SevenNet-0 (machine-learned potential) gives a sheet of ordered In₀.₂₅Ga₀.₇₅Te a mixing energy relative to isostructural InTe and GaTe sheets of 13.00 meV/atom.